DFT results

ωB97M-V/SMD//B3LYP-D4 gives the intermediate in the aqueous cleavage of the Ga-O bond of Ga(OH)2(H2O)-OZn(OH)(H2O)2 (a cluster model of an oxide of In, Ga, Zn or Sn, such as IGZO or ITO) by H2O2 (keeping its O-O bond) (3 further explicit waters, etchant at 1 mol/L, a path on which the metal first binds the new group; at this point: with the bond whole and a new group other than water on the metal) a Ga–O(leaving group) Wiberg bond index of 0.58, a partial charge on the central Ga from IAO population analysis of 1.34 e and a leaving-oxygen IAO charge of -0.98 e.
r²SCAN+rVV10 predicts that the band of the O-H stretch of OH bonded to Hf (one mode per cell) at the reacting site after the step O-HfCl3* + H2O → O-HfCl2(OH)* + HCl (earlier: HfCl4 binds at O-H and loses Cl as HCl) on hydroxylated α-Al2O3(0001), with 15.3 bridging OH per nm² (1.4 nm² cell) (remark: the product may have lower forms) has an avg. bond length (stretching bonds) of 0.960 angstrom and a Cartesian IFC between the bonded atoms in the bond direction of 50.9 eV/Å².
HSE06 on r²SCAN+rVV10 geometries gives Sc substituting for Li at a (11-20)-oriented 180° domain wall in R3c LiNbO3 (the Y wall, charge +2, defect at (0.25, 0.25, 0.25) of the non-polar parent's rhombohedral cell, one defect per 82 Å² of wall) (remark: not checked against measurements; uncorrected for its images' field, which can attract the wall) an activation energy for the domain wall to step through the defect (easier direction) of 0.639 eV, an activation energy for the domain wall to step through the defect (harder direction) of 0.693 eV, a highest overall energy barrier for domain-wall motion past the defect in the easier direction of 0.758 eV and a largest overall uphill energy for the domain wall to get past the defect, harder of the two directions of 0.760 eV.
r²SCAN+rVV10//rev-vdW-DF2 predicts that Al(N(CH3)2)3I* → Al(N(CH3)2)3* + I* on the Al-terminated Al3Ti(110) surface (remark: the same calculation in rev-vdW-DF2 missed its lab check) has a reaction barrier measured from the adsorbed reactant of 0.68 eV.
ωB97X-D3(BJ) predicts that gaseous CuCl(py)⁺ (doublet, cation of: chloro(pyridine)copper) has a r(Cu-Cl) of 2.040 angstrom, a r(Cu-N) of 1.902 angstrom and a Cl-Cu-N bond angle of 159 °.
r²SCAN-D4//ωB97X-D3(BJ) predicts that the gas-phase dissociative ionization e⁻ + Cu(acac)(CO) → Cu(acac) + CO⁺ + 2 e⁻ (acac: acetylacetonato) (remark: not checked against measurements) has a 0 K thermochemical threshold energy of 15.90 eV.
r2SCAN meta-GGA predicts that an O atom (bonded to 1 Ga and 3 Zn; 3.05 Å from the defect) at an O vacancy (charge 0; the missing O was bonded to 1 Ga and 2 Zn; nearest metals Ga at 1.4 Å, Zn at 1.8 Å, Zn at 1.9 Å, Ga at 2.9 Å and Ga at 3.0 Å) in amorphous InGaZnO4 (cooled at 3 K/ps) (remark: not checked against measurements; a learned potential made the glass; with the core hole its sign may differ) has an O 1s XPS binding energy shift (initial-state approximation) referenced to the mean of all O sites in the defect-free film of 0.17 eV and a ΔE_B(O 1s, initial state) with respect to the same site in the defect-free cell of -0.08 eV.
PBE0-D3(BJ)/SMD//B3LYP-D4 with no outer waters and a literature proton hydration energy gives the conversion of [Si(C3H2O4)(C3H3O4)(OH)(H2O)2] to [Si(C3H2O4)2(OH)(H2O)]⁻ in water by H⁺ dissociation coupled with H2O elimination (ligand, in any protonation state: malonate) (remark: the same calculation in ωB97M-V/SMD missed its lab check; the method's mean absolute error on like measurements is 4.1 log units) a −log₁₀ K_a (T = 25 °C) of -5.5.
rev-vdW-DF2 gives SiClF2 adsorbed on the (110) facet of Mo3Si with Si as the terminating layer (remark: this method missed its lab check) a ΔE_form (ref. HF(g), SiH4(g), HCl(g), H2(g)) of -4.47 eV.
scalar-relativistic Hartree-Fock predicts that the Ge + Tl system (two neutral atoms in free space) (lowest electronic state found, relative to the separate atoms) (remark: not checked against measurements) has an interaction energy ΔE_int at 0.35 Å of 8956.7 eV, an interaction energy ΔE_int at 0.4 Å of 6171.8 eV, an interaction energy ΔE_int at 0.45 Å of 4367.7 eV, an interaction energy ΔE_int at 0.5 Å of 3121.1 eV, an interaction energy ΔE_int at 0.6 Å of 1647.1 eV and an interaction energy ΔE_int at 0.7 Å of 937.6 eV.
r²SCAN on r²SCAN+rVV10 geometries gives a T-phase (P42/nmc) HfO2 (001) film with 6 layers of metal ions and vacuum on both sides (indexed on a 3.6 × 3.6 × 5.2 Å cell, at +1.5% biaxial strain, bare) (remark: not checked against measurements) an energy of the corresponding bulk at the same strain with respect to unstrained monoclinic (P21/c) bulk of 168.6 meV per cation.
rev-vdW-DF2 gives the reaction MoO(NH3)Cl* → MoO(NH3)* + Cl* on Mo/N-terminated β-Mo2N(001) (remark: this method missed its lab check) a reaction barrier measured from the adsorbed reactant of 0.72 eV.
optB88-vdW//rev-vdW-DF2 gives the surface reaction HCOOH_ads → CHOH_ads + O_ads on Ru(0001) with 5.9 × 10¹⁴ cm⁻² of preadsorbed CO (1.02 nm² cell) (remark: the same calculation in rev-vdW-DF2 missed its lab check on clean surfaces' barriers; any barrier to entering the layer is left out) an energy of the activated complex relative to the reactant in the gas phase of -0.03 eV.
HSE06 on r²SCAN geometries (VASP) gives Ge on Si's site at the quadruple Shockley stacking fault (4,4) on (0001) in SiC [P63mc] (4H polytype, Zhdanov numbers counted towards the Si face, charge 0) (remark: not checked against measurements) an E_seg (site nearest the SF plane vs. bulk h site, negative = bound) of 0.000 eV.
B2GP-PLYP-D3(BJ)//ωB97X-D3(BJ) gives the gas-phase dissociative electron attachment e⁻ + SiMe2(OEt)2 → SiMe(OEt)2⁻ + CH3 (remark: not checked against measurements) a 0 K thermochemical threshold energy of 2.91 eV.
rev-vdW-DF2 gives the Mo adatom on single-layer 1T-SnS2 (remark: the same calculation in r2SCAN+rVV10 missed its lab check on barriers; functionals disagree on its spin) a minimum activation energy for surface diffusion by hopping of 1.724 eV.